First-principles data

Q: What does r2SCAN give for neutral V_O in La₂FeZnO₆ (space group No. 148) (40-site supercell, all Δμ = 0 relative to the elemental phases)?
A: The energy of formation is 2.3 eV.

Q: What does HSE06 give for the (110) surface of Ir3PtGa4 (space group P4/mmm) (10.3 Å film)?
A: The density of states within about 0.2 eV of the Fermi energy is 0.241 states/eV per atom.

Task: estimate the PBEsol result for Mg₄CuO₅ (space group No. 139).
Answer: net magnetic moment μ 0.1 μ_B/atom

Q: What does mBEEF give for the V₅Cr₄(110) surface (space group No. 139) (film 18.4 angstroms in thickness) (remark: doubtful: it includes the strain energy of another functional's geometry)?
A: The E_surf is 2.9 J/m².

Task: estimate the HSE06 result for the Cd₄HgSeTe₄(100) surface (space group No. 44) (film 4.5 angstroms in thickness).
Answer: valence band maximum below the vacuum level 5.9 eV

Q: What does MACE-MPA-0 (machine-learned potential) give for In_Al in RuCu₃Al₄ (space group No. 123) (sublattice concentration 1/16)?
A: The substitution energy is 1.3 eV.

Task: estimate the r²SCAN+D3(BJ) result for Mg_Na in sodium hexafluorobismuthate (space group No. 148) (sublattice concentration 1/4).
Answer: substitution energy -2.6 eV

Q: What does SevenNet-0 (machine-learned potential) give for Zn_Ga in Sr₅Ga₂Al₃Sn (space group No. 187) (sublattice concentration 1/6)?
A: The substitution energy is 0.4 eV.

Task: estimate the BEEF-vdW result for BaSrLa₂Co₄O₁₀ (space group No. 139).
Answer: net magnetic moment μ 0.6 μ_B/atom

Task: estimate the DSH result for trigonal silver fulminate (AgNCO) (space group R-3).
Answer: calculated largest spacing between adjacent energy levels near the Fermi level 5.883 eV and calculated E_gap (HOMO-LUMO) 5.883 eV

Task: estimate the HSEsol result for Mg₈PdAu₂ (space group No. 71).
Answer: calculated VBM–CBM gap 0.0 eV

Q: What does BLYP give for Sn_As in NaNiAsO₄ (space group No. 148) (sublattice concentration 1/6)?
A: The total magnetic moment per cell is 11 Bohr magnetons and the largest atomic spin magnetic moment is 1.560 Bohr magnetons.

Q: What does r2SCAN give for the (110) surface of Sr2In3Bi2 (space group C2/m) (4.7 Å film)?
A: The E_surf is 0.4 J/m².

Q: What does r2SCAN give for Hf_Sc in ScAlGe (space group No. 129) (sublattice concentration 1/8)?
A: The density of states within about 0.4 eV of the Fermi energy is 0.436 states/eV per atom.

Q: What does HSE06 give for the TaSiC₂(010) surface (space group No. 8) (film 8.1 angstroms in thickness)?
A: The calculated VBM–CBM gap is 0.0 eV.

Task: estimate the PBEsol result for neutral V_Ge (site 3 of 3) in La₂MnAu₃Ge₄ (space group No. 115) (supercell of 30 atoms).
Answer: density of states within about 0.4 eV of the Fermi energy 0.500 states/eV per atom, spin polarisation of the electronic states near the Fermi level -9.05 %, total magnetic moment per cell 11.36 Bohr magnetons and largest atomic spin magnetic moment 3.702 Bohr magnetons

Q: What does r²SCAN+SOC give for B substituting for C (next to 6 Ti) in Ti3TaAl2C2 (space group P3m1) (25% B)?
A: The density of states within about 0.4 eV of the Fermi energy is 0.435 states/eV per atom.

Q: What does r2SCAN give for the MgZnS₂(010) surface (space group No. 62) (film 5.5 angstroms in thickness)?
A: The CBM depth below vacuum is 3.3 eV.

Q: What does r2SCAN give for Ru₃GaAl₂ (space group No. 65)?
A: The a-axis length is 4.222 angstrom, the cell parameter along the b axis is 12.68 angstrom and the c lattice constant is 2.988 angstrom.

Task: estimate the r²SCAN+D3(BJ) result for NbTi₂SnS₈ (space group No. 5).
Answer: enthalpy of formation -1.2 eV per atom

Q: What does MACE-MPA-0 (machine-learned potential) give for neutral Hfᵢ in Hf₃GeN₂ (space group No. 194) (48-site supercell, all Δμ = 0 relative to the elemental phases)?
A: The energy of formation is 2.2 eV.

Task: estimate the PET-OMat-S (machine-learned potential) result for the (11-20) surface of YNiCuZn (space group R3m) (8.3 Å film).
Answer: E_surf 1.3 J/m²

Q: What does TPSS give for Li4Mn2Br7Cl (space group Imm2) (far pair)?
A: The total magnetic moment per cell is 20 Bohr magnetons and the largest atomic spin magnetic moment is 4.475 Bohr magnetons.

Q: What does PBEsol give for Au₉Sn (space group No. 12) (remark: without LO-TO splitting)?
A: The maximum zone-center phonon frequency (no LO-TO splitting) is 138 cm⁻¹.

Task: estimate the HSE06 result for F_N in HfZrN (space group No. 156) (sublattice concentration 1/9).
Answer: density of states within about 0.4 eV of the Fermi energy 0.471 states/eV per atom

Q: What does HISS give for the Pt₅Al(110) surface (space group No. 12) (film 10.9 angstroms in thickness)?
A: The calculated VBM–CBM gap is 0.0 eV.

Q: What does LDA give for Fe₁₂Co₃Ni (space group No. 221)?
A: The magnetocrystalline anisotropy energy E_MCA (positive favors an easy axis) is 0.000 meV per atom, the magnetocrystalline anisotropy constant K (K > 0 for an easy axis) is 0.000 MJ/m³, the element-resolved orbital moment for the most magnetic element is 0.051 Bohr magnetons, the mixing enthalpy with respect to Fm3̄m Fe₃Co and Fm3̄m Fe₃Ni is -0.882 meV per atom, the VRH Poisson's ratio is 0.298 and the speed of sound (longitudinal, polycrystalline) is 6.455 km s⁻¹.

Task: estimate the EV93 result for the NaPoSe₂(101) surface (space group No. 141) (film 5.3 angstroms in thickness) (remark: doubtful).
Answer: vacuum work function 4.0 eV

Q: What does r2SCAN give for the (100) surface of FePt2Ni8 (space group C2/m) (12.3 Å film)?
A: The vacuum work function is 4.8 eV.

Task: estimate the r2SCAN result for the β-cobalt pyroarsenate(110) surface (space group No. 12) (film 9.9 angstroms in thickness).
Answer: E_surf 0.5 J/m²

Task: estimate the PBEsol result for LaRu₂SiAs (space group No. 107).
Answer: lowest ω_opt(Γ) (< 0 if imaginary) 118.4 cm⁻¹

Q: What does HSE06 give for Cs2CaSe2 (space group C2/c)?
A: The a-axis length is 10.91 angstrom, the cell parameter along the b axis is 14.35 angstrom and the c lattice constant is 7.376 angstrom.